DFT results

Q: What does GW (G0W0 from PBE) give for tetragonal ordered Ge0.25Si0.75 (space group P-4m2)?
A: The theoretical VBM–CBM gap is 0.86 eV.